At the rev-vdW-DF2 level, oxygen interstitial in the subsurface region of Mo3Si(110) (Si-terminated) (1.5 O/nm², most stable site at a depth of 2.15–4.3 Å) shows a frozen-host frequency of the lowest-lying of the three vibrational modes of the oxygen atom of 456 cm-1, a median of the three oxygen vibration frequencies in the rigid-lattice approximation of 566 cm-1 and a vibrational wavenumber of O in the frozen host (highest of its three modes) of 664 cm-1.
According to r2SCAN+rVV10 on rev-vdW-DF2 geometries, an ordered monolayer of the thiol C4H10S (R-SH → RS* + H*, R = butyl, H* on a surface anion) on bare anatase TiO2(101) (2.58 molecules per nm², 1 per cell) (remark: this kind of calculation missed its lab check; such changes were mostly too negative; protons moved, so the layer isn't quite the equation's product) has a ΔWF upon coating (vacuum-level offset, band bending not included) of -1.36 eV.
According to r2SCAN+rVV10, a c-HfO2 (111) slab in vacuum (Fm-3m, 4 cation layers) (clean surface, symmetry-constrained) (remark: not checked against measurements; keeps its phase only while its symmetry is held) has a diagonal component of the surface stress tensor along the 7.13 Å cell edge (tension positive) of 6.19 N/m, a tension-positive surface stress at right angles to the cell's 7.13 Å side of 6.18 N/m and an absolute in-plane shear surface stress parallel to the 7.13 Å cell edge of 0.01 N/m.
According to r2SCAN on HSE06 geometries, fluorine substituting for nitrogen in gallium(III) nitride (charge +1, spin 1/2, about Cs symmetry, nucleus: N with 4 Ga at 1.90 to 1.98 Å, 3.29 Å from the atom with the most spin) (remark: this charge is never the stable one; in a test radical the isotropic part was over 25% off the all-electron value) has an a_iso(¹⁴N) of 5.50 MHz and a ¹⁴N anisotropic hyperfine constant b (A∥ = a + 2b) of 0.65 MHz.